Simulation summary

Crystal	System	Method	Remark	Adsorption energy of the intact molecule, negative when bound [eV]
OH-terminated amorphous Al2O3 (7.2 OH nm⁻²)	Mo(CO)6 adsorbed on a full inhibitor layer of benzotriazole (bound by benzotriazole + OH* → C6H4N3* + H2O; 3.6 per nm²), 1.11 nm² cell	optB88-vdW//r2SCAN+rVV10	not checked against measurements; one patch of a glass that a learned potential made; the slab has a lower form	-0.76
amorphous SiO2 with 4.1 OH per nm²	MoO2Cl2 adsorbed on a full inhibitor layer of butylphosphonic acid (bound by BuPO3H2 + OH* → PC4H10O3* + H2O; 3.4 per nm²), less one molecule per cell,, 1.45 nm² cell	HSE06-D3(BJ)//r2SCAN+rVV10	not checked against measurements; one patch of a glass that a learned potential made; the slab has a lower form	-1.42
clean (110) surface of tungsten	MoCl5 adsorbed on a full inhibitor layer of iodoethane (bound by EtI → C2H4* + I* + ½ H2; 2.7 per nm²), less one molecule per cell,, 1.48 nm² cell	r2SCAN+rVV10	not checked against measurements; the inhibitors move aside, over an unknown barrier; the reference layer relaxed to a lower form	-5.86
a-Si3N4 with 4.3 NH2/nm² and 4.3 NH/nm²	(1-ethyl-1,4-cyclohexadiene)(ethylbenzene)ruthenium adsorbed on a full inhibitor layer of acetic acid (bound by AcOH + NH2* → C2H3O2* + NH3; 4.3 per nm²), 1.16 nm² cell	optB88-vdW//r2SCAN+rVV10	not checked against measurements; crowded by its periodic images; one patch of a glass that a learned potential made; the slab has a lower form	-1.25
clean (0001) surface of ruthenium	bis(cyclopentadienyl)ruthenium adsorbed on a full inhibitor layer of butylphosphonic acid (bound by BuPO3H2 → PC4H10O3* + ½ H2; 5.7 per nm²), less one molecule per cell,, 1.57 nm² cell	rev-vdW-DF2//r2SCAN+rVV10	not checked against measurements; the reference layer relaxed to a lower form	-0.44